{"formula": "PdSn(110) slab", "sg": "Pnma, #62", "case": "5.0 Å thick", "xc": "r2SCAN meta-GGA", "work function Φ [eV]": 4.65}
{"formula": "Al5Co4Cu(110) slab", "sg": "P4/mmm, #123", "case": "8.0 Å thick", "xc": "HSE06 hybrid DFT", "work function Φ [eV]": 4.71}
{"formula": "PdSc2Si2", "case": "film, in (100) orientation,, ca. 13 Å thick, in the ordered crystal's own setting, outermost Sc sites occupied by Zr", "xc": "DFT (PBEsol)", "work function Φ [eV]": 3.81}
{"formula": "CaGa2Pt2Sc(11-20) slab", "sg": "P-3m1, #164", "case": "4.4 Å thick", "xc": "HSE12s", "work function Φ [eV]": 3.97}
{"formula": "CsCl-type RuV(110) slab", "case": "12.6 Å thick", "xc": "HSE06 hybrid DFT", "work function Φ [eV]": 4.59}
{"formula": "BiCaRh(001) slab", "sg": "Pnma, #62", "case": "15.9 Å thick", "xc": "r2SCAN meta-GGA", "remark": "doubtful: the cells may differ in a second way, such as a distortion that only some of them made, so their differences needn't come from the stated change", "work function Φ [eV]": 2.69}
{"formula": "CaScSe2(10-10) slab", "sg": "R-3m, #166", "case": "3.4 Å thick", "xc": "r2SCAN+SOC", "work function Φ [eV]": 3.97}
{"formula": "CuFeO(100) slab", "sg": "P4/nmm, #129", "case": "11.3 Å thick", "xc": "DFT (PBEsol)", "remark": "not the ground state", "work function Φ [eV]": 4.11}
{"formula": "PtNi2", "case": "(001) film, about 11 Å thick, with Cu for the outermost Ni", "xc": "HSE12s", "remark": "doubtful: the cells may be in different spin or electronic states, so their differences needn't come from the stated change", "work function Φ [eV]": 5.10}
{"formula": "Ag2Ti(10-11) slab", "sg": "P6/mmm, #191", "case": "11.1 Å thick", "xc": "r2SCAN meta-GGA", "work function Φ [eV]": 4.28}
{"formula": "Ag3Cu(110) slab", "sg": "P4/mmm, #123", "case": "6.0 Å thick", "xc": "WC", "work function Φ [eV]": 4.28}
{"formula": "Ga2PdRu(110) slab", "sg": "P4/mmm, #123", "case": "4.3 Å thick", "xc": "r2SCAN+SOC", "work function Φ [eV]": 4.80}